Computed values

Compound & Symmetry & Theory & Resistivity at 300 K [μΩ cm] \\
\hline
AlCuNiZr & F-43m, cubic & PBEsol & 38.8 \\